Computed values

- La$_{4}$Zn$_{3}$Bi$_{8}$ [No. 121]: DFT (r2SCAN) width of the hyperbolic energy window 0.52 eV, C* 2, CIE L* 77, color coordinate a* 2, b* color value (+ yellow, − blue) -2, minimum plasma frequency over polarization directions 1.15 eV
- Y$_{3}$AlN$_{2}$ [No. 194]: DFT (r2SCAN) width of the hyperbolic energy window 0.39 eV, C* 13, CIE L* 69.3, color coordinate a* 7, b* color value (+ yellow, − blue) 11, minimum plasma frequency over polarization directions 1.30 eV
- Y$_{2}$AgAl$_{3}$ [No. 166]: DFT (r2SCAN) width of the hyperbolic energy window 0.00 eV, C* 4, CIE L* 77, color coordinate a* 2, b* color value (+ yellow, − blue) 3, minimum plasma frequency over polarization directions 4.39 eV
- HoRh$_{3}$Si$_{7}$ [No. 167]: DFT (r2SCAN) width of the hyperbolic energy window 0.00 eV, C* 2, CIE L* 75, color coordinate a* 1, b* color value (+ yellow, − blue) -2, minimum plasma frequency over polarization directions 1.13 eV
- YSn$_{2}$ [No. 65]: DFT (r2SCAN) width of the hyperbolic energy window 0.00 eV, C* 2, CIE L* 79, color coordinate a* 2, b* color value (+ yellow, − blue) -1, minimum plasma frequency over polarization directions 3.32 eV
- Sr$_{2}$Au$_{3}$Bi [No. 11]: DFT (r2SCAN) width of the hyperbolic energy window 0.00 eV, C* 0.0, CIE L* 75, color coordinate a* 0.00, b* color value (+ yellow, − blue) 0.0, minimum plasma frequency over polarization directions 2.35 eV
- ZrNbSb [No. 139]: DFT (r2SCAN) width of the hyperbolic energy window 0.00 eV, CIE L* 78.7, color coordinate a* -1, minimum plasma frequency over polarization directions 2.82 eV, ratio of the second-largest to the largest principal plasma energy 1, integrated solar absorptance A$_{sol}$ of an optically flat surface 44 %
- pyrochlore Dy$_{2}$V$_{2}$O$_{7}$: DFT (r2SCAN) width of the hyperbolic energy window 0.00 eV, C* 3, CIE L* 55, color coordinate a* -3, b* color value (+ yellow, − blue) -2, integrated solar absorptance A$_{sol}$ of an optically flat surface 79 %
- ErCu4Cd [F-43m]: DFT (r2SCAN) width of the hyperbolic energy window 0.00 eV, C* 11, CIE L* 85, color coordinate a* 0.00, b* color value (+ yellow, − blue) 11, minimum plasma frequency over polarization directions 4.80 eV
- Ba$_{4}$ZrNb$_{9}$O$_{18}$ [No. 139]: DFT (r2SCAN) width of the hyperbolic energy window 0.39 eV, C* 14, CIE L* 65, color coordinate a* 0.00, b* color value (+ yellow, − blue) 14, minimum plasma frequency over polarization directions 0.91 eV
- Hf$_{4}$MnZn$_{3}$ [No. 123]: DFT (r2SCAN) width of the hyperbolic energy window 0.00 eV, C* 2, CIE L* 78, color coordinate a* 2, b* color value (+ yellow, − blue) 2, minimum plasma frequency over polarization directions 1.33 eV
- NaCl-type ThS: DFT (r2SCAN) width of the hyperbolic energy window 0.00 eV, C* 31, CIE L* 88.4, color coordinate a* -6, b* color value (+ yellow, − blue) 30, minimum plasma frequency over polarization directions 5.83 eV
- CuSn$_{2}$Sb$_{3}$ [No. 9]: r2SCAN+rVV10 width of the hyperbolic energy window 0.00 eV, C* 2, CIE L* 72.5, color coordinate a* -1, b* color value (+ yellow, − blue) -1, integrated solar absorptance A$_{sol}$ of an optically flat surface 54 %
- Ti3AsN2 [P63/mmc]: DFT (r2SCAN) width of the hyperbolic energy window 0.00 eV, C* 4, CIE L* 84, color coordinate a* 3, b* color value (+ yellow, − blue) 3, minimum plasma frequency over polarization directions 4.26 eV
- Ti$_{2}$V$_{2}$C$_{3}$ [No. 12]: DFT (r2SCAN) width of the hyperbolic energy window 0.00 eV, C* 4, CIE L* 74, color coordinate a* 2, b* color value (+ yellow, − blue) 3.4, minimum plasma frequency over polarization directions 2.68 eV
- MnGaAl [No. 38]: DFT (r2SCAN) width of the hyperbolic energy window 0.00 eV, C* 3, CIE L* 70.5, color coordinate a* -1, b* color value (+ yellow, − blue) -3, minimum plasma frequency over polarization directions 2.01 eV